First-principles data

With r2SCAN, we obtain for TaNiSi [R3̄m, #166] a density of states within about 0.2 eV of the Fermi level of 0.517 states/eV per atom.
Calculations on the (110) facet of BeCd₂O₃ [Cmc2₁, #36] (15.0 Å thick layer) with HSE12 yield an ionization potential of 6.4 eV.
With r2SCAN+rVV10, we obtain for the (100) facet of Ir₄Ni₅ [I4/mmm, #139] (7.8 Å thick layer) a density of states within about 0.2 eV of the Fermi level of 1.160 states/eV per atom, a spin polarisation near the Fermi level of -21.14 % and a largest spin moment on one atom of 0.997 μB.
With HISS+SOC, we obtain for the (010) facet of TiNb₂Mo₃ [Amm2, #38] (6.8 Å thick layer) a work function of 4.8 eV.